Simulation summary

## TiP-type HfP in P63/mmc, spin-orbit: if heavy
the Boltzmann equation for a metal (on r2SCAN's electron-phonon coupling, with PBEsol's spin-orbit correction) results
ρ_ph(300 K) from r2SCAN with any SOC correction: 32.62 μΩ·cm
ρ_ph(300 K) along the best-conducting direction (r2SCAN, SOC-corrected where applicable): 27.69 μΩ·cm
r2SCAN electrical resistivity anisotropy ratio (max/min, including any SOC correction): 1.83
conduction-electron mean free path at 300 K calculated with r2SCAN plus any correction for spin-orbit interaction: 9.5 nm
electron transport relaxation time τ_tr at 300 K (Drude model, r2SCAN, incl. any SOC correction): 16.2 fs
line resistivity at 8 nm linewidth and 300 K (square cross-section): 48.4 μΩ·cm

## Si2O3(10-10) in No. 167
r²SCAN results
surface energy: 1.41 J/m2

## Cr2TiO7 in No. 5
r2SCAN+U results
mean atomic volume: 13.9 A^3/atom

## ordered Cs2Te1.5S1.5(11-1) in No. 4
r2SCAN+rVV10 results
surface energy: 0.27 J/m2

## Pt2ThS4 in No. 88
r²SCAN results
modulus of rigidity: 24 GPa
Young's modulus E: 67 GPa

## RbSn3Sb3 in No. 36
strained cells' levels (r2SCAN, without spin-orbit coupling) results
deformation potential constant E_1 for electrons: 1.8 eV

## CsCdAlSb2 in No. 62
HSE06+D3 results
mean atomic volume: 30.6 A^3/atom

## AlB2-type VB2 in No. 191
r²SCAN results
modulus of rigidity: 256 GPa
Young's modulus E: 597 GPa
measured: Young's modulus = 510 GPa

## Zr3AlC3 in No. 194
r²SCAN results
intrinsic resistivity at 300 K: 28.5 μΩ·cm

## Pt2SeI2 in No. 141
r²SCAN results
magnetic moment per atom: 0.00 μB per atom

## GeSi2N4 in No. 9
HSE06 results
κ_L along the highest-κ_L direction (BTE, HSE06, 300 K): 96.37 W/m-K

## Ca2Th4P5 in No. 164
PBEsol results
B_0: 60 GPa